Computed values

Compound & System & Theory & Remark & Result \\
\hline
amorphous Ga-Zn-O with Ga:Zn = 1:5 & Zn atom (bonded to 4 O; 3.39 Å from the defect) at an O vacancy (charge 0; the missing O was bonded to 1 Ga and 3 Zn; nearest metals Ga at 1.4 Å, Zn at 1.7 Å, Zn at 2.0 Å, Zn at 2.3 Å and Zn at 3.4 Å) & LAK on r2SCAN geometries & such values missed their lab check; a learned potential made the glass & quadrupole coupling C_Q of ⁶⁷Zn -11.2 MHz \\
amorphous oxide with a metal composition of In:Ga:Zn = 2:1:3 & Zn atom (bonded to 4 O; 3.98 Å from the defect) at interstitial H (charge -1; as a hydroxyl; nearest metals Zn at 2.4 Å, Zn at 2.5 Å, Ga at 2.5 Å, In at 2.8 Å and Ga at 3.0 Å) & HSE06 on r2SCAN geometries & such values missed their lab check; a learned potential made the glass; metals trap two of the electrons, and in HSE06 such forms are almost never as stable as charge +1; includes a lasting rearrangement of the glass & quadrupole coupling C_Q of ⁶⁷Zn 30.3 MHz \\
amorphous Ga-Zn-O with Ga:Zn = 1:1 & Zn atom (bonded to 4 O; to 3 O without the defect; 3.94 Å from the defect) at an O vacancy with one H 3.9 Å away (charge -1; as H on metal; the missing O was bonded to 3 Ga; the metals nearest to the vacant site are Ga at 1.3 Å, Ga at 1.5 Å, Zn at 1.8 Å, Zn at 3.2 Å and Zn at 3.3 Å) & HSE06 on r2SCAN geometries & such values missed their lab check; a learned potential made the glass; metals trap two of the electrons & quadrupole coupling C_Q of ⁶⁷Zn 32.2 MHz \\
amorphous Ga-Zn-O with Ga:Zn = 1:2 & Zn atom (bonded to 4 O; 3.56 Å from the defect) at an O vacancy holding two H (charge +2; as one H on metal and a hydroxyl; the missing O was bonded to 1 Ga and 3 Zn; nearest metals Zn at 1.7 Å, Zn at 2.0 Å, Zn at 2.9 Å, Ga at 3.0 Å and Zn at 3.1 Å) & LAK on r2SCAN geometries & such values missed their lab check; a learned potential made the glass; includes a lasting rearrangement of the glass; the sign means little, as η is near 1 & quadrupole coupling C_Q of ⁶⁷Zn 18.4 MHz \\
amorphous In-Zn-O with In:Zn = 1:5 & Zn atom (with a share of the trapped electrons; neighbours O at 1.91 and 1.99 Å; nearest metal Zn at 2.43 Å; 1.3 Å from the defect) at an O vacancy (charge 0; the missing O was bonded to 1 In and 3 Zn; nearest metals Zn at 1.3 Å, Zn at 1.5 Å, Zn at 2.1 Å, In at 2.6 Å and In at 3.4 Å) & r2SCAN & such values missed their lab check; a learned potential made the glass; includes a lasting rearrangement of the glass & quadrupole coupling C_Q of ⁶⁷Zn 45.0 MHz; field-gradient asymmetry η 0.42 \\
amorphous oxide with a metal composition of In:Ga:Zn = 1:3:6 & Zn atom (bonded to 4 O; 3.82 Å from the defect) at interstitial H (charge +1; as a hydroxyl; nearest metals Ga at 2.2 Å, Zn at 2.3 Å, Zn at 2.3 Å, Zn at 2.7 Å and Zn at 2.8 Å) & HSE06 on r2SCAN geometries & such values missed their lab check; a learned potential made the glass; includes a lasting rearrangement of the glass & quadrupole coupling C_Q of ⁶⁷Zn -21.9 MHz \\
amorphous In-Zn-O with In:Zn = 2:1 & Zn atom (neighbours O at 1.96, 2.00 and 2.03 Å; H at 1.64 Å; nearest metal Zn at 2.92 Å; 1.64 Å from the defect) at two interstitial H from a split H2 (charge 0; as one H on metal and a hydroxyl; the metals nearest to either H are Zn at 1.6 Å, Zn at 1.7 Å, In at 2.6 Å, Zn at 2.6 Å and In at 2.6 Å) & HSE06 on r2SCAN geometries & such values missed their lab check; a learned potential made the glass & quadrupole coupling C_Q of ⁶⁷Zn -16.4 MHz; field-gradient asymmetry η 0.38 \\
amorphous In-Zn oxide (In:Zn = 1:3) & Zn atom (bonded to 4 O; 2.75 Å from the defect) at an O vacancy holding one H (charge -1; as H on metal; the missing O was bonded to 3 In and 1 Zn; nearest metals In at 1.6 Å, In at 2.0 Å, Zn at 2.3 Å, In at 2.7 Å and In at 3.6 Å) & HSE06 on r2SCAN geometries & such values missed their lab check; a learned potential made the glass; it may ionize in a larger cell; metals trap two of the electrons, and in HSE06 such forms are almost never as stable as charge +1 & quadrupole coupling C_Q of ⁶⁷Zn 32.2 MHz \\